We ran HSE06 on r2SCAN geometries on the recoil ejection of SiF from the surface of Si(100)-(2×1), with one F on each dimer atom (kick along the outward normal to the group SiF as a whole, which has 3 Si-Si bonds to the surface and whose Si lies 1.51 Å below the highest atom, 1.18 nm² cell at 0 K) (remark: the same calculation in r2SCAN missed its lab check on differences between elements' cohesive energies) and found that its frozen-atom removal energy (to take neutral SiF far away with every atom frozen) is 6.29 eV.